Simulation summary

KTlI2 [R-3m] was studied in DFT-HSE06, where its computed least direct gap equals 3.75 eV, its computed band gap with spin-orbit coupling equals 3.37 eV and its computed least direct gap with spin-orbit coupling equals 3.37 eV.